DFT results

vitreous Al2O3, one He atom | r2SCAN on r2SCAN+rVV10 geometries (remark: not checked against measurements; a learned potential made the glass) | activation energy for permeation, from the gas phase to the top of the easiest path through the glass (median of 5 cells) 1.60 eV | median diffusion activation energy E_D (5 cells, maximum along the most favourable pathway through the glass, measured from the most stable site) 1.39 eV